First-principles data

We ran r2SCAN+rVV10 on a single Rh adatom on monolayer WS2 and found that its nearest S neighbor distance in the transition-state geometry of the most favorable hop is 2.25 Å, its elevation above the unadsorbed surface's outermost atom at the activated state of the easiest hop is 1.52 Å, its Bader partial charge at the lowest-barrier hop's transition state is 0.28 e and its magnitude of the adatom's Hirshfeld spin moment at the transition state of the lowest-barrier hop is 0.91 Bohr magnetons.
We ran r2SCAN+rVV10 on a lone Al adatom on an octahedrally coordinated (1T) HfS2 monolayer (remark: may depend on the cell and k-mesh) and found that its nearest S neighbor distance in the transition-state geometry of the most favorable hop is 2.54 Å, its elevation above the unadsorbed surface's outermost atom at the activated state of the easiest hop is 1.79 Å, its Bader partial charge at the lowest-barrier hop's transition state is 0.94 e and its magnitude of the adatom's Hirshfeld spin moment at the transition state of the lowest-barrier hop is 0.00 Bohr magnetons.